First-principles data

r²SCAN+rVV10+SOC gives SnWS2Te2 (space group P3m1) (remark: doubtful) a DOS near EF (about ±0.2 eV) of 0.353 states/eV per atom.